DFT results

tetragonal Tl4CdI6 (space group P4/mnc, #128) (on the r2SCAN+rVV10 structure) was studied in G0W0 and the Wannier-Mott model, for the lowest exciton, which may be dark or indirect (remark: with the binding by the Wannier–Mott model), where its computed Eg^opt equals 3.22 eV. In the lab, it shows a band gap of 2.8 eV.